Computed values

Task: estimate the PBE0-D3(BJ)/SMD//B3LYP-D4 with no outer waters result for the aqueous conversion of [Ta(C2H3O2)(OH)4(H2O)] (octahedral, singlet, ligand bound by 1 carboxyl O) to [Ta(C2H3O2)(OH)4] (octahedral, singlet, ligand bound by 2 carboxyl O) (balanced by liquid water; ligand, in any protonation state: acetate) (remark: not checked against measurements).
Answer: standard ΔG at 25 °C 9.2 kJ/mol

Task: estimate the PW6B95-D3(BJ)//ωB97X-D3(BJ) result for the homogeneous gas-phase protolytic reaction between Ga(CH3)3 and N2H4 producing Ga(NH2NH)(CH3)2 and CH4 (remark: the same calculation in ωB97M-V missed its lab check on activation energies).
Answer: activation enthalpy at 298 K relative to the separated reactants on the singlet surface 64.4 kJ/mol

Task: estimate the r2SCAN+rVV10 result for the etch step (*Si)SiCl3 + *Si-Cl → *Si-*Si + SiCl4(g), where the two that stay were already bonded before the step (SiCl4 leaving, with a neighbour's Cl; once the site has reacted with 2 HCl) on Si(111):Cl with one Cl per top Si (cell area 1.15 nm²) (remark: includes the strain of a crowded layer).
Answer: zero-point vibrational energy correction to the activation barrier -0.04 eV and ZPVE correction to the reaction energy to the isolated products -0.04 eV

Q: What does RPBE//r2SCAN+rVV10 give for the reaction O-H* + O-Hf(NMe2)3* → (O)2Hf(NMe2)2* + HNMe2 (later ligand exchange; following O-H* + Hf(NMe2)4 → O-Hf(NMe2)3* + HNMe2; the grafted Hf is bonded to two O of the surface) on monoclinic ZrO2(-111) ALD starting surface with 4.5 bridging hydroxyls (OH) per nm² (surface supercell of 1.33 nm²) (remark: r2SCAN+rVV10 missed its lab check on barriers; may be largely strain)?
A: The E_act is 0.86 eV and the reverse activation energy from the adsorbed products is 1.05 eV.

Task: estimate the ωB97M-V//ωB97X-D3(BJ) result for dissociative ionization of gas-phase WBr5 by electron impact to give WBr4⁺ + Br + 2e⁻ (remark: not checked against measurements).
Answer: thermochemical threshold at 0 K 9.81 eV

Q: What does transition-state theory on r2SCAN+rVV10 give for one CO2 molecule in hydrogenated amorphous carbon (a-C:H) with 36% H (modelled as C96H54) (remark: not checked against measurements; the glass is a bond-switching model; may hold only below about 10^4 Pa; for the intact gas, which may also react with the glass; uncertain by an order of magnitude or more; a real film may be far more permeable)?
A: The log10 P (P in mol m⁻¹ s⁻¹ Pa⁻¹, dilute gas, 25 °C, median of 5 cells) is -48.0.

Q: What does harmonic transition-state theory on rev-vdW-DF2 give for the step in which adsorbed Al(C2H5)3Cl and adsorbed NiCl react to give adsorbed Al(C2H5)2Cl and adsorbed Ni(C2H5)Cl on Al/Ni-terminated NiAl(110) (remark: this method missed its lab check on barriers; only an estimate, as no saddle converged)?
A: The log10 of the forward rate constant in s⁻¹ at 200 °C, per site at unit coverages is 13.0, the log10 of the forward rate constant in s⁻¹ at 300 °C, per site at unit coverages is 13.1, the log10 of the forward rate constant in s⁻¹ at 400 °C, per site at unit coverages is 13.1 and the log10 of the site-normalized backward rate constant in s⁻¹ at unit coverages, 300 °C is 4.1.

Q: What does ωB97M-V//r2SCAN+rVV10 give for the reaction O-H* + HfI4 → O-HfI3* + HI at a full inhibitor layer of ethanol (bound by EtOH + OH* → C2H5O* + H2O; 5.9 per nm²) on amorphous HfO2 with 6.7 OH per nm² (1.19 nm² cell) (remark: not checked against measurements; one patch of a glass that a learned potential made)?
A: The ΔE, separated reactants → adsorbed products is -0.55 eV.

Task: estimate the r²SCAN result for an H atom (of a hydroxyl; nearest O at 0.968 and 2.77 Å; its O has In at 2.21 Å (which has 5 O), In at 2.25 Å (6 O)) at interstitial H (charge -1; as a hydroxyl; nearest metals In at 2.6 Å, In at 2.6 Å, Zn at 2.7 Å, Zn at 2.8 Å and Zn at 3.0 Å) in a-InGaZnO (In:Ga:Zn = 2:1:2) (remark: such values missed their lab check, which had only other elements; a learned potential made the glass; it may ionize in a larger cell; metals trap two of the electrons, and in HSE06 such forms are almost never as stable as charge +1; includes a lasting rearrangement of the glass).
Answer: C_Q (e²qQ/h) of ²H 0.303 MHz and η_Q 0.01

Q: What does HSE06 ΔSCF on r2SCAN+rVV10 geometries give for a Hf atom (in C2H7HfO3; bonded to 3 O, and to 2 O of the surface) of the adsorbed product of the step O-Hf(OMe)3* + H2O → O-Hf(OH)(OMe)2* + MeOH (earlier: Hf(OMe)4 monomer binds at O-H and loses OMe as MeOH) on hydroxylated α-cristobalite SiO2(101) (single silanols, 4.9 OH/nm²) (θ = 0.61 nm⁻²) (remark: not checked against measurements; the product may have lower forms; less sure for a transition metal in a compound)?
A: The core-level Hf 4f7/2 binding-energy shift (relative to Hf bonded to 4 O in gaseous Hf(OMe)4) is 0.88 eV.

Task: estimate the ωB97M-V//ωB97X-D3(BJ) result for the product complex of the gas-phase reaction Ru(EtCp)2 + Si(NH2)4 → Ru(NHSi(NH2)3)(EtCp) + EtCpH (singlet; second reactant: a molecular model of an amino group; surface modeled: silicon nitride; EtCpH: 1-ethylcyclopentadiene) (remark: not checked against measurements).
Answer: relative enthalpy ΔH at 298 K (isolated reactants taken as zero) 156.8 kJ/mol

Task: estimate the HSE result for interstitial O in amorphous InGaZnO4 of low density (4.75 g/cm³) (at a site where it rests at charge 0 as a peroxide ion, with O bonded to Ga at 1.86 Å, and O bonded to Zn at 1.97 Å, In at 2.14 Å) (remark: a learned potential made the glass; not checked against measurements, and a related check on crystals missed; one site in one model).
Answer: (0/2-) transition level above the valence band 1.64 eV

Q: What does r2SCAN+rVV10//rev-vdW-DF2 give for the reaction CHCCH* → CHC* + CH* on Rh(211) (remark: not checked against measurements; the slab's lower magnetic state isn't used)?
A: The reaction energy for separately adsorbed reactants and products is -0.85 eV.

Task: estimate the r2SCAN+rVV10 result for the reaction NH3(g) → N(surface) + 3/2 H2(g) on initially bare Ni(100), after adsorbing 4.2 N per nm² (0.96 nm² cell) (remark: this method missed its lab check; its electronic state is in doubt).
Answer: avg. reaction energy, zero to current coverage -0.19 eV

Q: What does scalar-relativistic r2SCAN give for an isolated pair of neutral N and Na atoms (lowest electronic state found, positive if the Na end is positive)?
A: The dipole moment with the atoms 1.3 Å apart is 5.85 D, the dipole moment with the atoms 1.4 Å apart is 5.75 D, the dipole moment with the atoms 1.5 Å apart is 6.06 D, the dipole moment with the atoms 1.6 Å apart is 6.32 D, the dipole moment with the atoms 1.8 Å apart is 6.91 D and the dipole moment with the atoms 2 Å apart is 5.73 D.

Task: estimate the RPBE//rev-vdW-DF2 result for the HCl dissociation step (HCl* → Cl* + H*) on PtSi(011) with Si termination in the b < a < c setting (remark: not checked against measurements).
Answer: reaction energy for separately adsorbed reactants and products -1.93 eV

Q: What does r2SCAN+rVV10 give for monoclinic (P21/c) HfO2 with La on 6.25% of the cation sites, Ce on 3.12% of the cation sites and compensating vacancies on 1.56% of the O sites (stress-free, one quasi-random Hf29La2CeO63 cell)?
A: The effective coordination number of La is 6.6, the mean bond length at La sites is 2.377 Å, the effective coordination number of Hf is 6.6, the mean bond length at Hf sites is 2.128 Å, the effective coordination number of Ce is 6.3 and the mean bond length at Ce sites is 2.265 Å.

Task: estimate the HISS result for an O vacancy near the interface of amorphous Al2O3 on amorphous SiO2 (5.2 Å into the amorphous Al2O3 from interface 1, at a site bonded to 4 Al) (remark: one site in one model; a nearby site is lower; a lower state of another sort isn't counted; includes a wider rearrangement of the stack; a lower structure may be missing; the same calculation in HSE06 missed its lab check).
Answer: Fermi level above the amorphous Al2O3 VBM at which charge states +2 and 0 have equal formation energy 4.97 eV

Q: What does GGA-PBEsol give for a single Cu adatom on Mo(110) with Ru in a quarter of its top layer (remark: the same calculation in r2SCAN+rVV10 missed its lab check on metal adatoms; the added element's arrangement is assumed)?
A: The E_ad, free-atom reference (negative for exothermic adsorption) is -3.787 eV.

Q: What does LAK on r2SCAN geometries give for an O vacancy (charge +1; the missing O was bonded to 3 Ga; nearest metals Ga at 1.9 Å, Ga at 2.3 Å, Ga at 2.9 Å, Ga at 3.2 Å and Ga at 3.5 Å) in amorphous Ga2O3 (remark: not checked against measurements; a learned potential made the glass; this form is never the stable one in HSE06)?
A: The rms width of the whole ESR spectrum from In, Ga and H hyperfine coupling is 166.2 mT, the rms width of the whole ESR spectrum from In, Ga and H hyperfine coupling with the dominant nucleus omitted is 1.8 mT and the unpaired-spin participation ratio relative to the cell size (about 180 atoms) is 0.019.

Q: What does HSE06 ΔSCF on r2SCAN geometries give for a Ga atom (with a share of the trapped electrons; neighbours O at 1.84, 1.89 and 1.95 Å; nearest metal Zn at 2.34 Å; 2.46 Å from the defect) at an O vacancy holding one H (charge -1; as H on metal; the missing O was bonded to 2 Ga and 1 Zn; nearest metals Ga at 1.7 Å, Zn at 1.8 Å, Ga at 2.5 Å, Zn at 3.1 Å and Zn at 3.3 Å) in amorphous GaZnO_x (Ga/Zn = 1/5) (remark: not checked against measurements; a learned potential made the glass; metals trap two of the electrons, and in HSE06 such forms are almost never as stable as charge +1; without the cell's charged background, about 0.2 eV higher per unit of positive charge)?
A: The Ga 2p chemical shift in binding energy, referenced to the average of all Ga sites in the defect-free film is -0.47 eV.

Task: estimate the rev-vdW-DF2 result for the splitting of adsorbed Al(CH3)2Cl into adsorbed Al(CH3)2 and one chlorine adatom on the Al-terminated (001) face of theta-phase CuAl2 precovered with nitrogen at an areal density of 10.9 atoms/nm² (A = 1.46 nm²) (remark: this method missed its lab check on clean surfaces' barriers; the surface itself rearranges; may include a further rebuilding of the surface).
Answer: forward activation barrier from the adsorbed reactant 0.88 eV and reverse activation barrier from the separately adsorbed products 0.14 eV

Task: estimate the LAK on r2SCAN geometries result for an O atom (bonded to 2 Ga and 1 Zn; 2.45 Å from the defect) at interstitial H (charge -1; as a hydroxyl; nearest metals Ga at 2.4 Å, Ga at 2.4 Å, Ga at 2.5 Å, Ga at 2.5 Å and Ga at 2.6 Å) in amorphous GaZnO_x (Ga/Zn = 2/1) (remark: such values missed their lab check; a learned potential made the glass; metals trap two of the electrons, and in HSE06 such forms are almost never as stable as charge +1).
Answer: ¹⁷O quadrupolar coupling constant C_Q 5.48 MHz

Task: estimate the transition-state theory on rev-vdW-DF2//r2SCAN+rVV10 result for the reaction Ru(tmm)(CO)3 → Ru(tmm)(CO)2* + CO* (Ru(tmm)(CO)3 = tricarbonyl(trimethylenemethane)ruthenium) at a full inhibitor layer of C6H6 (bound by C6H6 → C6H6*; 2.5 per nm²) on Ru (0001), bare (1.57 nm² supercell, gas pressure 10 Pa) (remark: not checked against measurements; from a constrained structure, not a true saddle; includes a rearrangement of the surface; the inhibitors move aside, over an unknown barrier; the top may be a constrained point on the way into the layer; with estimated vibrations).
Answer: log10(k/s⁻¹) from the adsorbed state at 250 °C -2.2